At the r2SCAN meta-GGA level, an O atom (bonded to 2 In and 1 Ga; 3.23 Å from the defect) at an O vacancy (charge +2; the missing O was bonded to 4 In; nearest metals In at 2.2 Å, In at 2.4 Å, In at 2.6 Å, In at 2.7 Å and In at 3.5 Å) in amorphous indium gallium oxide with an atomic In:Ga ratio of 2:1 (remark: not checked against measurements; a learned potential made the glass; without the cell's charged background, about 0.2 eV higher per unit of positive charge; with the core hole its sign may differ) shows an initial-state ΔBE(O 1s) vs. the O mean in the defect-free film of -0.33 eV and an initial-state O 1s core-level binding energy shift relative to the same atom in the defect-free structure of 0.21 eV.

At the r²SCAN with semicore states level, an O atom (bonded to 2 Ga and 2 Zn at 1.88 to 2.06 Å) in In-Ga-Zn oxide (amorphous, 2:3:1 metal atomic ratio) (sample 5, generated by quenching, no defect introduced) (remark: such values missed their lab check; a learned potential made the glass) shows a ¹⁷O NMR quadrupolar coupling parameter C_Q of 1.36 MHz.

According to HSE06 hybrid DFT, a freestanding 2H-phase WSe$_2$ monolayer with one Se atom replaced by F under 2% in-plane biaxial tension has a stable charge state at midgap Fermi level of 0.00 e, a most positive stable charge state of 1 e and a lower limit of the stable charge-state range of 0.00 e.

At the DFT-LDA level, HfO$_2$ in the tetragonal P42/nmc structure with Ca replacing 6.25% of the cations, charge-balanced by vacancies on 3.12% of the O sites (ε$_{xx}$ = ε$_{yy}$ = 0% referred to the polar phase's (001) plane, this phase's own lowest-energy orientation, one SQS realization, Hf$_{30}$Ca$_2$O$_{62}$) (remark: the same calculation in r2SCAN+rVV10 missed its lab check; the tetragonal cell is distorted, and is tetragonal only on average) shows a relative energy with respect to the ferroelectric Pca2_1 film of -3.1 meV per formula unit.

At the r²SCAN + Landauer transport level, the (32$\bar{5}$4) boundary between twin-related grains of WC-type MoP (remark: this method missed its lab check on pure metals' clean boundaries) shows a specific resistance (resistance × area) of 2.08 fΩ m², a mean electron reflectance of 58.6 % and a specific Landauer conductance (per unit area) of 0.2817 ×10¹⁵ S/m².

At the HSE06 hybrid DFT level, the point defect $\mathrm{P_{i}}$ in cubic Al$_8$As$_7$Sb (F$\bar{4}$3m) (ordered alloy) shows a nearest-neighbour distance d$_{NN}$ of P (neighbour: Al), charge +1 of 2.24 Å, a nearest-neighbour distance d$_{NN}$ of P (neighbour: As), charge 0 of 2.25 Å and a nearest-neighbour distance d$_{NN}$ of P (neighbour: Al), charge -1 of 2.26 Å.

According to HSE06 on r²SCAN+rVV10 geometries, vacancy-compensated Eu-doped HfO$_2$ in the antipolar Pbca structure, 18.8% Eu on cation sites, 4.69% V_O on O sites (fully relaxed Hf$_{26}$Eu$_6$O$_{61}$ supercell, one special quasi-random structure) (remark: not checked against measurements; the polar phase is strongly distorted; a more distorted form of the stress-free polar phase is lower; a more distorted form of the stress-free antipolar phase is lower) has a total energy relative to the ferroelectric orthorhombic phase (Pca21) of -21.6 meV per formula unit.

According to PBEsol on r²SCAN geometries, the point defect $\mathrm{Zr_{Hf}}$ in hexagonal Hf (P6$_3$/mmc) (remark: not checked against measurements) has a dissolution energy of Zr, referenced to bulk Zr of 0.00 eV.

According to r²SCAN+rVV10, a C atom (in C2H5S; bonded to 3 H and C) of reacted EtSH (split into C2H5S (on Si) and H (on C)) on clean 4H-SiC (11$\bar{2}$0) (coverage 0.93 × 10¹⁴ cm⁻²) (remark: other products may be lower) has a r(C-H) of 1.09 Å, a length of the C–C bond of 1.52 Å and a vertical offset Δz from the highest non-H atom of the pre-adsorption surface of 3.3 Å.

According to DFT (PBEsol), Cr$_3$Si in the amorphous state (melt-quenched, spin-polarised run started ferromagnetic) (remark: from only one cell; a learned potential made the glass) has a N(E$_F$) of 0.94 states/(eV atom) and an energy above the Pm-3n crystal of 0.364 eV/atom.

According to CCSD(T)//ωB97X-D3(BJ), gaseous WF5(NH2) (name: amidopentafluorotungsten) (remark: not checked against measurements) has a vertical ionisation energy (VIE) of 11.65 eV, an adiabatic ionization potential of 10.35 eV, a vertical EA of 2.19 eV, an AEA of 2.71 eV and a vertical detachment energy of the anion of 3.19 eV.

According to r²SCAN+rVV10, a 5-atom Al cluster on TiN(111), with a full layer of F in the places of the next N (lowest flat-lying form) (remark: a lower flat form between the capping groups may have been missed; an idealized termination) has a closest Al···Al contact within the cluster of 2.48 Å, a minimum distance to surface F atoms of 3.08 Å, a μ$_{spin}$(cluster), Hirshfeld of 0.8 μB and a cluster–support adhesion energy, E$_{adh}$ (gas-phase cluster fixed in the adsorbed geometry as reference, positive for binding) of 0.59 eV.

According to rev-vdW-DF2, the loss of one H atom from adsorbed CH$_3$CH$_2$OH to the Rh(111) surface, leaving CH$_3$CH$_2$O* and H*, at a PF$_3$ precoverage of 3.0 per nm² (in-plane cell area 1.01 nm²) has a d$_{TS}$(O-H), breaking bond of 1.52 Å, a magnitude of the imaginary frequency at the transition state in the rigid-slab approximation of 862 cm⁻¹, a q$_{Bader}$(ads) at the TS of -0.22 e and a ΔE$_{ZPE}$‡ for the forward reaction of -0.25 eV.

According to HSE06-D3(BJ)//r²SCAN+rVV10, the etch step (*Ge)2(*GeH)GeCl + Cl(g) → (*Ge)2GeCl2 + *GeH• (Cl• breaking the Ge-Ge dimer bond) on mono-H-terminated Ge(100)-(2×1) (one H bonded to each dimer atom) (surface area of 1.28 nm² per cell) (remark: this method missed its lab check on barriers; a barrierless path may exist; a lower path may exist; its electronic state is in doubt; semilocal DFT tends to lower or remove radicals' barriers; the etchant has already bound at the start; the saddle covers only part of the step; the saddle may be that of another motion) has an activation energy of the reverse reaction of 0.67 eV.

At the r²SCAN molecular dynamics level, the recoil ejection of H from the surface of Si(110) surface capped with one H per outermost atom and then modified by adding HF at an areal density of 0.8 nm⁻² (PKA: H with 1 H–Si bond to the surface, depth from topmost atom: 1.14 Å, E$_{PKA}$ = 4.007 eV, direction: outward normal, cell: 1.25 nm², temperature: 0 K, one trajectory) shows a height gained by the hydrogen atom after 1.98 fs of 0.54 Å, a height gained by the hydrogen atom after 4.24 fs of 1.06 Å, a height gained by the hydrogen atom after 7.33 fs of 1.57 Å, a height gained by the hydrogen atom after 12.41 fs of 2.06 Å, a height gained by the hydrogen atom after 20.51 fs of 2.57 Å and a height gained by the hydrogen atom after 31.01 fs of 3.05 Å.

At the rev-vdW-DF2 level, H adsorbed on the Al/Ni-terminated (110) surface of NiAl with 6.4 preadsorbed O atoms per nm² (in-plane cell area 0.94 nm²) (remark: this method missed its lab check on clean surfaces; the search may have missed a lower arrangement of the layer) shows a ΔE$_{form}$, H$_2$(g) reference of -0.31 eV and a ΔΔE_ads vs. clean surface (positive = weaker binding) of 0.00 eV.

According to HSE06 (relaxed in HSE06), self-trapped holes (a peroxide at charge +2) in amorphous InGaZnO4 (cooled at 3 K/ps) (on atoms within a few Å of an O site at the top of the valence band, originally bonded to Ga at 1.86 Å, Zn at 2.01 Å, Ga at 2.08 Å, Zn at 2.16 Å) (remark: a learned potential made the glass; not checked against measurements, and a related check on crystals missed; one site in one model) has a charge-state transition level (+2/0) under the CBM of 1.55 eV and a charge-state transition level (+2/0) referenced to the VBM of 1.06 eV.

At the DD-PBE0 on HSE06 geometries level, the point defect $\mathrm{Al_{Y}}$ in cubic O$_3$Y$_2$ (charge +1, spin 1/2, on the Y site with 6 O at a mean 2.28 Å, about C1 symmetry, nucleus: O with 1 Al at 1.88 Å and 3 Y at 2.40 to 2.54 Å, 2.96 Å from the atom with the most spin) shows an isotropic part of the ¹⁷O hyperfine tensor of -2.89 MHz, an anisotropic ¹⁷O hyperfine coupling constant b (A∥ = a + 2b) of -5.50 MHz, a C$_Q$(¹⁷O) of -2.58 MHz and a ∫(ρ↑ − ρ↓) dV over the atom's Voronoi cell of 0.029 electrons.

At the DD-r²SCAN level, the point defect $\mathrm{Mo_{Ga}}$ in zinc-blende AsGa (overall spin moment 2 μB when the defect charge is +1, 1 μB when it is 0) (remark: the spin is unsure; such values missed their lab check) shows an E(q = +1, R$_{eq}$ of q = 0) − E(q = +1, R$_{eq}$ of q = +1) of 0.07 eV, a Huang–Rhys factor in charge state +1, starting from the geometry of charge state 0 of 3.3, an effective phonon frequency ħΩ for charge state +1 in the +1/0 configuration coordinate diagram of 20 meV, an E(q = 0, R$_{eq}$ of q = +1) − E(q = 0, R$_{eq}$ of q = 0) of 0.07 eV, a Huang–Rhys factor in charge state 0, starting from the geometry of charge state +1 of 3.3 and an effective phonon frequency ħΩ for charge state 0 in the +1/0 configuration coordinate diagram of 20 meV.

According to G0W0@ωB97X-D3(BJ)//ωB97X-D3(BJ), gaseous Si(OH)(OEt) (name: ethoxo(hydroxo)silicon) has a binding energy of occupied level 1, counted from the highest, with levels of like energy grouped of 9.4 eV, a binding energy of occupied level 2, counted from the highest, with levels of like energy grouped of 11.2 eV, a binding energy of occupied level 3, counted from the highest, with levels of like energy grouped of 11.6 eV, a binding energy of occupied level 4, counted from the highest, with levels of like energy grouped of 12.9 eV, a binding energy of occupied level 5, counted from the highest, with levels of like energy grouped of 13.6 eV and a binding energy of occupied level 6, counted from the highest, with levels of like energy grouped of 13.9 eV.

According to r2SCAN meta-GGA, an O atom (bonded to 3 Ga; 3.62 Å from the defect) at an O vacancy holding one H (charge -1; as H on metal; the missing O was bonded to 1 In and 2 Ga; nearest metals Ga at 1.7 Å, In at 1.9 Å, Ga at 2.1 Å, Ga at 3.1 Å and Ga at 3.6 Å) in amorphous indium gallium oxide with an atomic In:Ga ratio of 1:5 (remark: such values missed their lab check; a learned potential made the glass; metals trap two of the electrons, and in HSE06 such forms are almost never as stable as charge +1; the sign means little, as η is near 1) has a ¹⁷O NMR quadrupolar coupling parameter C_Q of -5.33 MHz and a η (EFG) of 0.94.

According to DD-r²SCAN + one-dimensional multiphonon theory with HSE06 coupling, the point defect $\mathrm{Cd_{Ge}}$ in rutile GeO$_2$ (overall spin moment 1 μB when the defect charge is -1, 0 μB when it is -2) (remark: from an extrapolated curve; other routes probably dominate; such values missed their lab check badly, and real capture can be far faster) has a direct multiphonon hole capture cross-section at 300 K, charge state -2 of 5.4e-23 cm².

At the r²SCAN+rVV10 level, SiMe2(NMe2)2 adsorbed on α-cristobalite SiO2(101) with 4.9 F per nm² (intact molecule, surface coverage 0.61 nm^-2) shows a sum of the net atomic Bader charges over the adsorbate of 0.11 e and a vacuum level shift upon adsorption of -1.14 eV.

At the RPBE-D3//r²SCAN+rVV10 level, OH adsorbed on β-Si3N4(0001) with 6.0 Si-H and 6.0 NH per nm² (coverage 0.67 per nm², reacted: its O on 1 Si, H came loose from the slab, and in the surface 1 Si-H bond opened) (remark: not checked against measurements; other products may be lower) shows a reactive adsorption energy E$_{ads}$ vs. gas-phase adsorbate (more negative = stronger binding) of -1.59 eV.